1. TaNb3Cr8 (P-4m2, tetragonal): LAK (remark: doubtful: it includes the strain energy of another functional's geometry) excess enthalpy over a mechanical mixture of Fd-3m TaCr2 and Fd-3m NbCr2 -0.268 meV per atom
2. TaNbCr4 (I-4m2, tetragonal): RPA@r2SCAN excess enthalpy over a mechanical mixture of Fd-3m TaCr2 and Fd-3m NbCr2 0.146 meV per atom